When the (B_C–O_i) defect complex in 4H-SiC (4H polytype, charge +2, spin 1/2, on the quasi-cubic site of C, about Cs symmetry, nucleus: C with 4 Si at 1.84 to 1.90 Å, 2.81 Å from the atom with the most spin, mean of 2 alike) is calculated with DD-PBE0 on HSE06 geometries, the isotropic ¹³C hyperfine coupling constant is 8.91 MHz, the dipolar ¹³C hyperfine coupling constant T (A∥ = a_iso + 2T) is 5.21 MHz and the N↑ − N↓ in the atom's Voronoi cell is 0.046 electrons.

We ran DD-PBE0 on HSE06 geometries on the (V_C–V_C) defect complex in diamond (C) (charge 0, spin 1, about C2 symmetry, nucleus: C with 3 C at 1.49 to 1.51 Å, with the most spin, mean of 2 alike) (remark: the ground state is unsure; may be spin-contaminated) and found that its isotropic ¹³C hyperfine coupling constant is 103 MHz, its dipolar ¹³C hyperfine coupling constant T (A∥ = a_iso + 2T) is 28.8 MHz and its N↑ − N↓ in the atom's Voronoi cell is 0.551 electrons.

When the (C_O–V_O) defect complex in sapphire (Al2O3) (charge +1, spin 1/2, about C1 symmetry, nucleus: C with 4 Al at 1.87 to 2.08 Å, part of the defect and with the most spin) is calculated with PBEsol on HSE06 geometries, the isotropic ¹³C hyperfine coupling constant is 38.5 MHz, the dipolar ¹³C hyperfine coupling constant T (A∥ = a_iso + 2T) is 62.0 MHz and the N↑ − N↓ in the atom's Voronoi cell is 0.713 electrons.

When interstitial C in zinc-blende SiGe [F-43m] (an ordered alloy, charge +1, spin 1/2, about C2v symmetry, nucleus: C with 2 Si at 1.84 Å and 1 Ge at 1.88 Å, part of the defect and with the most spin) is calculated with PBEsol on HSE06 geometries (remark: sensitive to the k-mesh; rough, as it's sensitive to the k-mesh), the isotropic ¹³C hyperfine coupling constant is 17.1 MHz and the dipolar ¹³C hyperfine coupling constant T (A∥ = a_iso + 2T) is 17.3 MHz.